| formula | symmetry | theory | shear modulus [GPa] | Young's modulus [GPa] |
|---|---|---|---|---|
| Ba$_{4}$Ni$_{3}$CrP$_{8}$O$_{28}$ | No. 1 | r2SCAN+U | 26 | 67 |